Computed values

When Ba8IrAg2Au in P2/m is calculated with DFT (r2SCAN), the mean Bader basin volume (Ba) is 45.1 Å³, the mean Bader basin volume (Ir) is 50.2 Å³, the mean Bader basin volume (Ag) is 56.7 Å³ and the mean Bader basin volume (Au) is 55.8 Å³.